DFT results

| formula | space group | system | method | remark | result |
|---|---|---|---|---|---|
| zeta′-SnAu₅ | - | - | optB86b-vdW | - | density of states within about 0.4 eV of the Fermi level 0.284 states/eV per atom |
| orthorhombic Mo₃Ti₅ | Pmm2, No. 25 | - | hybrid DFT (HSE06) | - | density of states within about 0.4 eV of the Fermi level 1.000 states/eV per atom |
| tetragonal Cr₄W₃V | P4/mmm, No. 123 | Fe-on-vanadium substitution, 1 in 4 | SOGGA11 | - | density of states within about 0.4 eV of the Fermi level 0.694 states/eV per atom; spin polarisation near the Fermi level 9.02 %; net spin moment of the cell 1.321 μB; largest spin moment on one atom 1.294 μB |
| MgZr4Cu | P4/mmm | - | WC | - | density of states within about 0.4 eV of the Fermi level 0.871 states/eV per atom |
| trigonal Sn₃Ge₂S₂Se₈ | P3̄m1, No. 164 | - | rVV10 | - | density of states within about 0.4 eV of the Fermi level 0.300 states/eV per atom |
| orthorhombic PtNb₄ | Fmmm, No. 69 | - | hybrid DFT (HSE06) | - | density of states within about 0.4 eV of the Fermi level 0.849 states/eV per atom |
| tetragonal Ir₂TiScLa | I4̄m2, No. 119 | - | DFT (PBEsol) | - | density of states within about 0.4 eV of the Fermi level 0.891 states/eV per atom |
| tetragonal Pd₂TiSb | P4/mmm, No. 123 | As-on-Sb substitution, 1 in 8 | DFT (r2SCAN) | - | density of states within about 0.4 eV of the Fermi level 0.670 states/eV per atom |
| GaMo₂C MAX phase | P6₃/mmc, No. 194 | - | HSE03 | - | density of states within about 0.4 eV of the Fermi level 0.475 states/eV per atom |
| hexagonal FeTaB₄ | P6/mmm, No. 191 | - | DFT (PBEsol) | - | density of states within about 0.4 eV of the Fermi level 0.399 states/eV per atom |
| rhombohedral TaTiCN | R3m, No. 160 | neutral C vacancy defect, 28-atom cell | DFT (PBEsol) | - | density of states within about 0.4 eV of the Fermi level 0.374 states/eV per atom |
| tetragonal Al₂ZnPtCa | I4mm, No. 107 | - | hybrid DFT (HSE06) | - | density of states within about 0.4 eV of the Fermi level 0.422 states/eV per atom |
| tetragonal AuPt₆Rh | P4/mmm, No. 123 | neutral Pt on the Au site, 32-atom cell | DFT (PBEsol) | - | density of states within about 0.4 eV of the Fermi level 1.495 states/eV per atom |
| Ca2RhPd3Ge4 | P-4m2 | neutral Pd vacancy (4-fold site), 40-atom cell | DFT (PBEsol) | - | density of states within about 0.4 eV of the Fermi level 0.456 states/eV per atom |
| rhombohedral Pd₄Yb₃ | R3̄, No. 148 | neutral Pd vacancy defect (site 1 of 3), 28-atom cell | DFT (PBEsol) | - | density of states within about 0.4 eV of the Fermi level 7.146 states/eV per atom |
| rhombohedral CuGeAsS | R3m, No. 160 | - | r2SCAN+SOC | - | density of states within about 0.4 eV of the Fermi level 0.092 states/eV per atom |
| tetragonal Al₂CuMo₅ | P4̄m2, No. 115 | - | BEEF-vdW | - | density of states within about 0.4 eV of the Fermi level 0.641 states/eV per atom |
| orthorhombic AlV₇ | Cmmm, No. 65 | neutral Al vacancy defect, 32-atom cell | GAM | - | density of states within about 0.4 eV of the Fermi level 1.332 states/eV per atom |
| cubic In₂Au | Fm3̄m, No. 225 | Ru-on-In substitution, 25% Ru | hybrid DFT (HSE06) | - | density of states within about 0.4 eV of the Fermi level 0.470 states/eV per atom |
| CoAl3 | P-3m1 | neutral Al vacancy (12-fold site), 36-atom cell | DFT (PBEsol) | - | density of states within about 0.4 eV of the Fermi level 0.611 states/eV per atom; spin polarisation near the Fermi level -18.46 %; largest spin moment on one atom 0.536 μB |
| tetragonal Al₂NiMn | P4/mmm, No. 123 | - | rVV10 | - | density of states within about 0.4 eV of the Fermi level 0.491 states/eV per atom; spin polarisation near the Fermi level -23.87 %; largest spin moment on one atom 2.138 μB; magnetocrystalline anisotropy (positive for an easy axis) 0.104 meV/atom; magnetocrystalline anisotropy per volume (positive for an easy axis) 1.319 MJ/m³; orbital moment of the most magnetic element 0.026 μB |
| tetragonal ZnAu₂Mg₃ | P4/mmm, No. 123 | neutral Au vacancy defect, 24-atom cell | BEEF-vdW | - | density of states within about 0.4 eV of the Fermi level 0.307 states/eV per atom |
| trigonal Al₉PtMoW | P312, No. 149 | Sn-on-Al substitution (site 4 of 4), 1 in 27 | DFT (r2SCAN) | - | density of states within about 0.4 eV of the Fermi level 0.404 states/eV per atom |
| NbW2MoB4 | Amm2 | neutral B vacancy (site 1 of 3), 24-atom cell | DFT (PBEsol) | doubtful: the average over energy may be far from the value at the Fermi level itself, and can even change the other way | density of states within about 0.4 eV of the Fermi level 0.388 states/eV per atom |